{"compound": "O₃ on clean β-Si₃N₄(0001)", "system": "coverage 0.67 per nm², intact", "method": "r2SCAN+rVV10", "remark": "the surface is metastable, as it has a lower form; at best metastable, as a reacted form is lower in r2SCAN+rVV10", "net Bader charge on the adsorbate [e]": -1.63, "vacuum level shift on adsorption [eV]": 0.30, "magnitude of the adsorbate's Hirshfeld spin moment [μB]": 0.12}
{"compound": "unsupported 6-cation-layer (001) slab cleaved from ferroelectric o-ZrO₂ (Pca21)", "system": "polar axis c, 1×2 cell, with 2 × (OH⁻ added on the positive face and H⁺ added on the negative face), doped with 1 Ti for Zr per 53 Å² cell, dopants in the middle layers", "method": "r2SCAN+rVV10", "remark": "not checked against measurements", "solution energy (taking up rutile TiO2 and giving off monoclinic ZrO2) [eV per Ti]": 0.282}